First-principles data

Calculations on Pb on the Sb site in BiSbSe3 (space group R3m) (1/7 substitution) with PET-OMat-S+D3(BJ) (machine-learned potential) yield a substitution energy of -0.41 eV.

With HSE06@PBE, we obtain for the chalcopyrite AgAlTe2(110) surface (slab thickness = 11.0 Å) a computed band gap of 2.10 eV. Experiment gives bulk AgAlTe2 (chalcopyrite, I-42d) a band gap of 2.27 eV (300 K).

Calculations on a two-dimensional crystal of Nb3SnSe6S2 with DFT (PBEsol) (remark: doubtful: the cell and its end members may not have kept one structure) yield a mixing energy relative to isostructural Nb3SnS8 and Nb3SnSe8 sheets of 8.707 meV atom⁻¹.

With DFT (r2SCAN), we obtain for KLuS2 (space group R-3m) a computed lowest direct bandgap of 3.579 eV.

Calculations on the (110) surface of zinc-blende AlAs (space group F-43m) (10.1 Å film) with PBE+D4 yield a computed band gap of 0.82 eV. Experiment gives bulk AlAs (cubic, F-43m) a band gap of 2.16 eV (indirect).

Calculations on the LiSbTe2(10-10) surface (space group P-3m1) (slab thickness = 14.8 Å) with DFT (PBE) (remark: doubtful: it includes the strain energy of another functional's geometry) yield a γ_surf of 0.24 J/m^2.

With DFT (PBEsol), we obtain for InGa4Sb5 (space group Cm) a mass per unit volume of 5.580 g/cm^3, an average distance from each atom to its closest neighbor of 2.659 Å and an avg. distance from Ga to its 4 NNs of 2.666 Å.

Calculations on Nb2WVO8 (space group Cmm2) with HSE03 (remark: not the ground state) yield a magnetization M of 0.24 μB per atom.

With MACE-MPA-0+D3(BJ) (machine-learned potential), we obtain for a neutral La vacancy (site 1 of 3) in La4Se3O4 (space group Amm2) (33 atoms per supercell, pure elements as reference) a defect formation enthalpy ΔHf of 9.05 eV.

Calculations on the MnReGe2(001) surface (space group P2_1) (slab thickness = 14.4 Å) with DFT (r2SCAN) (remark: doubtful: it includes the strain energy of another functional's geometry) yield a γ_surf of 2.13 J/m^2.

Calculations on Ti2SiGe (space group Pmn2_1) with DFT (r2SCAN) yield a V/N of 15.4 Å3/atom.

Calculations on a neutral Cd vacancy in fluorite CdF2 (periodic cell with 24 atoms) with DFT (r2SCAN) yield a total magnetic moment per cell of 2 μ_B and a largest on-site spin moment of 0.158 μ_B.

Calculations on BiBr (space group C2/m) with PBE+D3(BJ) yield a Γ-point frequency of the computational cell's topmost phonon branch of 146.9 cm-1.

With DFT (PBE), we obtain for the PdNi2(100) surface (space group Immm) (slab thickness = 4.0 Å) an average DOS within approximately ±0.2 eV of the Fermi level of 1.633 states/eV per atom, a spin polarization near the Fermi level of -77.94 % and a largest on-site spin moment of 0.861 μ_B.

With PBE+D3(BJ), we obtain for Cr on the Mo site (site 3 of 4) in Mo4S7Se (space group Pm) (1/8 substitution) (remark: doubtful) a computed widest band gap in the vicinity of the Fermi level of 0.565 eV and a computed occupied-unoccupied gap of 0.565 eV.

Calculations on SnPb3Se4 (space group Pm-3m) with DFT (PBEsol) yield a V/N of 27.9 Å3/atom.

With PET-OMat-S (machine-learned potential), we obtain for PdNiGe2 (space group Pmn2_1) a V/N of 15.2 Å3/atom.

With DFT (PBE), we obtain for a neutral Nb-on-Zr antisite (site 2 of 2) in Zr3NbC4 (space group R-3m) (periodic cell with 32 atoms) an average DOS within approximately ±0.4 eV of the Fermi level of 0.257 states/eV per atom.

With LDA (VWN), we obtain for a sheet of Ti2Te2P (space group R-3m) (2 layers) an average DOS within approximately ±0.2 eV of the Fermi level of 0.473 states/eV per atom.

Calculations on MgZnSiGeO6 (space group R3) with DFT (r2SCAN) yield a V/N of 9.3 Å3/atom.

With HSE06@PBE, we obtain for the Ga2AlP3(11-20) surface (space group P3m1) (slab thickness = 5.8 Å) a computed lowest direct bandgap of 1.405 eV.

Calculations on a two-dimensional crystal of Sb2SeTe2 with hybrid DFT (HSE06) yield a computed band gap of 1.12 eV.

With DFT (PBE), we obtain for a neutral Fe vacancy (next to 8 Fe) in Fe7Co (space group Im-3m) (32-atom supercell, Fe-rich conditions) a defect formation enthalpy ΔHf of 2.07 eV.

With PW91, we obtain for the TlIn(110) surface (space group Imma) (slab thickness = 8.4 Å) an E_vac − EF of 3.60 eV.